Simulation summary

PBEsol predicts that ZrN (P63/mmc) has a unit-cell edge length a of 3.169 Å, a c of 5.649 Å, a theoretical density of 7.113 g/cm3, a mean NN distance of 2.311 Å and a minimum nearest-neighbour distance of 2.311 Å. As measured, ZrN (phase not stated) has a density of 7.09 g/cm³ (cubic).